DFT results

According to rev-vdW-DF2, a vacancy of B beside an adatom of H in free-standing monolayer h-BN has a thermodynamically stable charge state with the Fermi level at mid-gap of -1 e.

According to DFT-HSE06, CH3 substituting for Se in freestanding monolayer 2H-WSe2 has a thermodynamically stable charge state with the Fermi level at mid-gap of 1 e, a most positive thermodynamically stable charge of 1 e and a smallest stable q (signed) of -1 e.

At the rev-vdW-DF2 level, nickel atom replacing sulfur in a free-standing 2H-MoS2 monolayer shows a thermodynamically stable charge state with the Fermi level at mid-gap of 0.00 e.

According to dielectric-dependent range-separated hybrid r2SCAN, substrate-free 1L 2H-MoTe2 with one Cl adatom has a thermodynamically stable charge state with the Fermi level at mid-gap of -1 e, a most positive thermodynamically stable charge of 1 e and a smallest stable q (signed) of -1 e.